DFT results

With DFT (r2SCAN), we obtain for orthorhombic SnCu$_2$Pt$_5$ [Pbam, orthorhombic] a ρλ product along the least favorable axis of 14.3 ×10⁻¹⁶ Ω m².
With DFT (r2SCAN), we obtain for orthorhombic Ir$_4$Sr$_3$Ge$_4$ [Immm, orthorhombic] a ρλ product along the least favorable axis of 52.0 ×10⁻¹⁶ Ω m².
Calculations on monoclinic Ir$_2$Y$_2$La$_3$ [C2/m, monoclinic] with DFT (r2SCAN) yield a ρλ product along the least favorable axis of 31.4 ×10⁻¹⁶ Ω m².
Calculations on monoclinic Mo$_2$Ti$_4$C$_3$S$_3$ [C2/c, monoclinic] with DFT (r2SCAN) yield a ρλ product along the least favorable axis of 37.4 ×10⁻¹⁶ Ω m².
Calculations on La2SnSb [Cmcm] with r2SCAN+rVV10 yield a ρλ product along the least favorable axis of 66.0 ×10⁻¹⁶ Ω m².
Calculations on tetragonal Pd$_3$RuLa$_2$As$_4$ [P-4m2, tetragonal] with DFT (r2SCAN) yield a ρλ product along the least favorable axis of 46.1 ×10⁻¹⁶ Ω m².
With DFT (r2SCAN), we obtain for BaCa2LaRu [P4/mmm] a ρλ product along the least favorable axis of 37.8 ×10⁻¹⁶ Ω m² and a transport spin polarization P$_t$ of -25 %.
With DFT (r2SCAN), we obtain for Zr3Au4Ge4 [Pm] a ρλ product along the least favorable axis of 141 ×10⁻¹⁶ Ω m².